Computed values

We ran DFT (PBEsol) on Ge3Si5 in Amm2 (+3% biaxial strain in the (001) plane) and found that its lowest optical phonon at the zone centre (negative if imaginary) is 76.64 cm⁻¹.

When hexagonal Cd2AsBr in P-6m2 is calculated with r2SCAN meta-GGA, the formation energy is -0.37 eV/atom.